r2SCAN predicts that monoclinic Ca3Pt2Ga4 (space group C2/m) has a computed electronic band gap of 0.0 eV. HSE06 gives monoclinic ordered In1.75Ga0.25O3 (space group C2/c) a computed electronic band gap of 2.7 eV. r2SCAN gives orthorhombic Y2ScIrGa3Ge2 (space group Amm2) a ΔE_f of -0.9 eV atom⁻¹. r2SCAN predicts that tetragonal Ba3PbF8 (space group I4/mmm) has a m_e* (∥ ab) of 1.6 mₑ and a m_e* along c of 1.1 mₑ. r2SCAN+U predicts that monoclinic Ba2NpMoO6 (space group C2/m) has a shortest Mo–O bond length of 2.12 Å, a shortest Np–O bond length of 2.12 Å and a shortest Ba–O bond length of 2.82 Å. r2SCAN gives Sr3Pt8Ga (space group R3m) a Ga-site V_zz of -6.20 ×10²¹ V/m², a η_Q(Ga) of 0.00, a magnitude of the Ga quadrupole coupling constant of 25.7 MHz and a highest pure quadrupole resonance frequency of gallium of 12.8 MHz. r2SCAN predicts that monoclinic La2NiAgZn (space group P21/m) has a stiffness coefficient c46 of 3.3 GPa. r2SCAN predicts that Ti2Ni9Zn (space group P4/mmm) has a Ti-site V_zz of 0.12 ×10²¹ V/m², a η_Q(Ti) of 0.00, a magnitude of the Ti quadrupole coupling constant of 0.713 MHz, a highest pure quadrupole resonance frequency of titanium of 0.153 MHz, a Zn-site V_zz of 0.19 ×10²¹ V/m² and a η_Q(Zn) of 0.00. r2SCAN+rVV10 shifted to the HSE06 gap predicts that triclinic C14H28N2O12Zn (space group P-1) has a refractive index at 589 nm for light polarized at 16° to a of 1.50, a refractive index at 589 nm in a direction 37° from the b axis of 1.70 and an index of refraction at 589 nm for light polarized 45° from the c-axis of 1.82. r2SCAN + spin-orbit coupling gives monoclinic LaScGeO5 (space group C2/c) a valence-band spin splitting of 0.00 meV, a linear spin-splitting coefficient for holes of 0.00 eV Å, a SOC-induced conduction-band spin splitting of 0.00 meV and a conduction-band spin-splitting coefficient α of 0.00 eV Å. r2SCAN gives monoclinic Rh6PdPt (space group C2/m) an imaginary dielectric function ε_2 (interband only) at 3 eV of 14 and an imaginary dielectric function ε_2 (interband only) at 5 eV of 3.9. r2SCAN gives CrB-type ScGa an electronic DOS at the Fermi energy of 0.65 per eV per atom.